Computed values

We ran MACE-MPA-0 (machine-learned potential) on Na2AuCoO4 (Amm2) (remark: not the ground state) and found that its minimum optical phonon frequency ω_min at the Γ point (imaginary modes negative) is 86.48 1/cm.
When La2RhPdGe4 (Amm2) is calculated with DFT-PBEsol, the minimum optical phonon frequency ω_min at the Γ point (imaginary modes negative) is 58.30 1/cm.
We ran DFT-PBEsol on Mo5Ir4Ni (P4/mmm) and found that its minimum optical phonon frequency ω_min at the Γ point (imaginary modes negative) is 58.29 1/cm.
We ran DFT-PBEsol on WRu5 (P-62m) and found that its minimum optical phonon frequency ω_min at the Γ point (imaginary modes negative) is 144.2 1/cm.
When SrY3In2 (Pmc2_1) is calculated with PET-OMAD-S (machine-learned potential), the minimum optical phonon frequency ω_min at the Γ point (imaginary modes negative) is 33.94 1/cm.
We ran DFT-PBEsol on InGaAlP3 (Cc) and found that its minimum optical phonon frequency ω_min at the Γ point (imaginary modes negative) is 64.59 1/cm.
When CaPd4In2 (I4/mcm) is calculated with PET-OMat-S (machine-learned potential), the minimum optical phonon frequency ω_min at the Γ point (imaginary modes negative) is 46.09 1/cm.
When Mg2Ir3Zn3 (Amm2) is calculated with MACE-MPA-0 (machine-learned potential), the minimum optical phonon frequency ω_min at the Γ point (imaginary modes negative) is 64.10 1/cm.
We ran DFT-PBEsol on Zr3PtPd2Al3 (P-62m) and found that its minimum optical phonon frequency ω_min at the Γ point (imaginary modes negative) is 107.3 1/cm.
When Nb5Ir4Rh (P4/mmm) is calculated with PET-MAD-S 1.6 (machine-learned potential), the minimum optical phonon frequency ω_min at the Γ point (imaginary modes negative) is 39.77 1/cm.
We ran PET-OMat-S (machine-learned potential) on Ti4VIr3 (I4/mmm) and found that its minimum optical phonon frequency ω_min at the Γ point (imaginary modes negative) is 120.0 1/cm.
When Sc2HfGa (P4/mmm) is calculated with DFT-PBEsol, the minimum optical phonon frequency ω_min at the Γ point (imaginary modes negative) is 110.8 1/cm.
We ran PET-OMat-S (machine-learned potential) on ScNiAlN (P4/nmm) and found that its minimum optical phonon frequency ω_min at the Γ point (imaginary modes negative) is 134.8 1/cm.
We ran PET-OMAD-S (machine-learned potential) on BaPd2Ge (R-3m) and found that its minimum optical phonon frequency ω_min at the Γ point (imaginary modes negative) is 59.26 1/cm.
We ran DFT-PBEsol on V2CrB6 (P6/mmm) and found that its minimum optical phonon frequency ω_min at the Γ point (imaginary modes negative) is 240.8 1/cm.
When Sc4GeS3 (I4/mmm) is calculated with DFT-PBEsol, the minimum optical phonon frequency ω_min at the Γ point (imaginary modes negative) is 119.8 1/cm.
When AgAlTe2 (Pmn21) is calculated with SevenNet-0 (machine-learned potential), the minimum optical phonon frequency ω_min at the Γ point (imaginary modes negative) is 26.21 1/cm.
We ran EAM (force field) on Ta5Pt (C2/m) and found that its minimum optical phonon frequency ω_min at the Γ point (imaginary modes negative) is 68.79 1/cm.
When BaAg2SiSe2Te2 (C2) is calculated with SevenNet-l3i5 (machine-learned potential), the minimum optical phonon frequency ω_min at the Γ point (imaginary modes negative) is 21.04 1/cm.
We ran MEAM (force field) on MnFe2Co3 (P4/mmm) and found that its minimum optical phonon frequency ω_min at the Γ point (imaginary modes negative) is 145.8 1/cm.
When TaCo8 (I4/mmm) is calculated with PET-OMat-S (machine-learned potential), the minimum optical phonon frequency ω_min at the Γ point (imaginary modes negative) is 118.9 1/cm.
We ran DFT-PBEsol on AgZnGa (P3m1) and found that its minimum optical phonon frequency ω_min at the Γ point (imaginary modes negative) is 68.97 1/cm.
When Sc4ZrRh5 (P4/mmm) is calculated with DFT-PBEsol, the minimum optical phonon frequency ω_min at the Γ point (imaginary modes negative) is 53.95 1/cm.
We ran PET-OMat-S (machine-learned potential) on WMoPd4 (P4/mmm) and found that its minimum optical phonon frequency ω_min at the Γ point (imaginary modes negative) is 60.67 1/cm.